First-principles data

compound, symmetry, method, shear modulus G [GPa], Young's modulus of elasticity [GPa]
CdGa2GeAs4, I-42m, r2SCAN, 39, 97